First-principles data

Calculations on a neutral Pb interstitial in BaPbF6 (R-3m) (under +1.6% of biaxial strain in the (0001) plane, 24-atom cell, from the pure elements) with SevenNet-l3i5+D3(BJ) (machine-learned potential) yield an energy of formation of -2.12 eV. With DFT (PBE), we obtain for a (110) slab of WMoSi4 (Cmme) (5.9 Å slab) a calculated electronic band gap of 0.00 eV. With DFT (PBEsol), we obtain for a (11-20) slab of FePd (iron palladium) (R-3m) (9.3 Å slab) a surface formation energy of 2.03 J m-2. Calculations on a neutral O vacancy (site 3 of 4) in LuScSi2O7 (C2) (33-atom cell, μ_i = μ_i(pure element)) with DFT (PBE) yield an energy of formation of 5.35 eV. With DFT (PBE), we obtain for Se replacing P in Li2Fe2PAs (P4mm) (1-in-4 replacement) a unit-cell parameter a of 3.760 Å, a lattice parameter c of 5.990 Å, an average distance from the dopant site to its 4 nearest neighbors of 2.319 Å and a relative change in volume per atom of 1.139 %. With DFT (PBEsol), we obtain for Bi4P4Te3S3 (P2/m) a density of states within about 0.4 eV of the Fermi energy of 0.401 states/eV per atom. Calculations on InAlP2 (R3m) with DFT (PBE) yield a unit-cell parameter a of 4.050 Å and a lattice parameter c of 79.57 Å. Calculations on a (11-20) slab of ScZnAlO4 (R3m) (6.4 Å slab) with MACE-MPA-0 (machine-learned potential) yield a surface formation energy of 1.06 J m-2.